First-principles data

Calculations on the (010) surface of Be3MoN4 (Pmn21) with r2SCAN yield a surface energy of 0.99 J/m2.
With r²SCAN+U, we obtain for K<sub>3</sub>MoO<sub>4</sub> (No. 14) a volume of 18.5 Å³/atom.
With r2SCAN, we obtain for MnSi<sub>6</sub>C<sub>5</sub>N<sub>2</sub> (No. 36) a largest atomic moment of 3.78 μB, a magnetisation of 0.00 T and a lead of parallel spins over the best other order of -337 meV per magnetic atom.
Calculations on hexagonal Y<sub>2</sub>O<sub>2</sub>S (01-11) with r2SCAN yield a surface energy of 0.81 J/m2.
Calculations on PdZn3 (I4/mmm) (spin-orbit: if heavy) with r2SCAN yield a resistivity at 300 K of a square wire 8 nm wide in r2SCAN, with any correction for spin-orbit coupling of 19.1 μΩ cm.
With r²SCAN+rVV10, we obtain for NaSb (No. 14) a net moment of 0.00 μB/atom.
Calculations on the (111) surface plane of CsCuO(O<sub>2</sub>) (No. 14) with r²SCAN+U yield a surface energy of 0.12 J/m2.
With r2SCAN, we obtain for K<sub>3</sub>Mo<sub>4</sub>O<sub>12</sub> (No. 229) a volume of 12.3 Å³/atom.
With Meep, on r²SCAN+U with the gap of HSE06, we obtain for NbWO<sub>5</sub> (No. 15) a wire-grid extinction ratio at 365 nm of 16.0 dB and a wire-grid transmittance at 365 nm of 74 %.
Calculations on SnGe3Se4 (R3m) with r²SCAN+rVV10 yield a volume of 24.1 Å³/atom.
With HSE06, we obtain for BaAg2(O2)Br2 (I4/mmm) a calculated band gap of 2.09 eV.
Calculations on PdCu<sub>3</sub>Al<sub>8</sub> (110) (No. 221) with r2SCAN yield a surface energy of 1.46 J/m2.
Calculations on Hf<sub>2</sub>CoCuSn<sub>2</sub> (No. 115) with Slack's formula on r²SCAN's elastic constants yield a lattice thermal conductivity at 300 K by Slack's formula of 19.3 W/(m K).
With HSE06, we obtain for Zr<sub>3</sub>Pd<sub>3</sub>Sb<sub>4</sub> (No. 220) a calculated band gap of 0.83 eV.
Calculations on Y<sub>2</sub>Bi<sub>3</sub>Te (001) (No. 129) (another termination) with r²SCAN+rVV10 yield a surface energy of 0.73 J/m2.
When Hf0.5Zr0.5O2 (alloy, mixed orthorhombic/tetragonal) is measured, the static permittivity is 61 (298 K, 10 nm ALD film, oxygen-deficient (0.1 s ozone dose), 1 kHz, zero bias, small-signal capacitance). Calculations on HfZrO4 (P-4m2) with r2SCAN yield a static permittivity of 75.2.